V4InGaC2 (P-6m2), (11-20) surface, 7.4 Å film | HSEsol | E_vac − E_F 3.83 eV